Computed values

r2SCAN fit to orders run on VO2 (P21/c), transition: Curie finished: TC^MFA (total-energy mapping) = 226 K, Weiss temperature θ from a fit to spin-configuration energies = 226 K, magnon bandwidth W from a fit to the energies of magnetic configurations = 179 meV, spin-wave stiffness D from energy mapping = 244 meV Å² [measured: Curie-Weiss temperature = -720 K]
r2SCAN fit to orders, mean field run on Cr5KO2N4 (P-3m1), transition: Curie finished: TC^MFA (total-energy mapping) = 717 K